tetragonal zircon BiVO4(100) slab, 11.0 Å thick
functional: HSE06 hybrid DFT
calculated band gap: 3.81 eV

Ba2AuP (space group #225)
functional: DFT-LDA
calculated band gap: 0.44 eV

YZnSbO (space group #129)
functional: HSE06 hybrid DFT
calculated band gap: 0.82 eV

Mg2ZnO3 (space group #129)
functional: HSE06 hybrid DFT
calculated band gap: 4.08 eV